First-principles data

a vacuum-separated HfO<sub>2</sub> (-101) slab containing 8 cation layers and constructed from the monoclinic structure (space group P21/c) (5 H<sub>2</sub>O adsorbed on each surface per 35 Å² cell) was studied in r2SCAN+rVV10 (remark: not checked against measurements; some molecules are loosely bound and turn easily; sensitive to the arrangement of H), where its magnitude of the vacuum-level step across the film equals 0.10 eV and its shift in bulk-based ionization potential from the bare-slab value (averaged over both surfaces) equals -1.02 eV. a vacuum-separated Hf<sub>0.5</sub>Zr<sub>0.5</sub>O<sub>2</sub> (100) slab containing 6 cation layers and constructed from the monoclinic structure (space group P21/c) (alternating Hf and Zr planes, 2 H<sub>2</sub>O adsorbed per 27 Å² cell on each surface) was studied in LDA on r2SCAN+rVV10 geometries (remark: not checked against measurements; sensitive to the arrangement of H), where its magnitude of the vacuum-level step across the film equals 0.00 eV.